r2SCAN gives the (100) surface of La2SnO (P4/nmm) (9.4 Å film) a work function of 2.62 eV.
HSE06 predicts that the (100) surface of Mg₃Y₂Co₂ (Cmmm) (3.7-Å-thick slab) has a work function of 3.20 eV.
WC predicts that a thin (001)-oriented layer of MgLa₃Al (~11 Å thick ({110} of the parent tetragonal lattice)) has a work function of 2.65 eV.
PBEsol gives the (112̄0) surface of Sc₂InSe (R3̄m) (3.6-Å-thick slab) a work function of 3.60 eV.
vdW-DF-C09 predicts that the (11-20) surface of TiCuAl (P-6m2) (10.5 Å film) has a work function of 4.19 eV.
PBEsol gives the (001) surface of Hf₅C₄N (I4/m) (6.9-Å-thick slab) a work function of 3.45 eV.
r2SCAN predicts that a thin (101̄1)-oriented layer of AgCu₂Sn₄ (thickness ≈ 7 Å, indices referred to the ordered cell, In substituted for the outermost Sn) has a work function of 4.08 eV.
HSE06 gives a thin (001)-oriented layer of Ca₂In₂Bi₃ (~10 Å thick ({0001} of the parent hexagonal lattice), outermost In replaced by Tl) a work function of 3.87 eV.
WC gives the (001) surface of Ti₅Mo (P1̄) (13.2-Å-thick slab) a work function of 3.60 eV.
HSEsol+SOC predicts that the (112̄0) surface of WMoCr (P3m1) (8.6-Å-thick slab) has a work function of 4.91 eV.
HISS+SOC gives the (110) surface of TiNbPdZn (P4mm) (7.9-Å-thick slab) a work function of 4.10 eV.
PBEsol predicts that the (100) surface of Ir₃Zn (Imm2) (4.1-Å-thick slab) has a work function of 4.81 eV.